Computed values

Crystal & Space group & Theory & B$_0$ [GPa] \\
\hline
Cd$_4$OS$_3$ & I-42m & r2SCAN+rVV10 & 73 \\